According to r2SCAN, Hf2NiW (No. 123) has a Hf 5d electron count per atom (filled states) of 3.1, an occupied Hf 5d band center relative to the Fermi level of -2.26 eV, a W 5d electron count per atom (filled states) of 5.1, an occupied W 5d band center relative to the Fermi level of -1.78 eV, a Ni 3d electron count per atom (filled states) of 8.8 and an occupied Ni 3d band center relative to the Fermi level of -2.20 eV.